Simulation summary

rVV10 predicts that monoclinic Hf2H4Se3S (Cm) (remark: doubtful: the cell and its end members may not have kept one structure) has an energy of mixing from HfH2Se2 and HfH2S2 in the C2/m structure of 0.138 meV/atom.
HSE06 predicts that Ge5SiN8 (F-43m) (+1.5% biaxial strain in the (111) plane, other dimensions held) has a calculated band gap of 3.07 eV.